With RPBE on r2SCAN geometries, we obtain for vacancy-mediated Fe diffusion in W2C (space group No. 162) (substitutional on the W site, paired with V_W) a μ(Fe) in the lowest-energy state of 1.86 Bohr magnetons.
With RPBE on r2SCAN geometries, we obtain for Fe migration by the vacancy mechanism in Ti (space group P63/mmc) (on Ti's site, paired with a vacancy of Ti) a transition-state iron magnetic moment of 2.15 Bohr magnetons.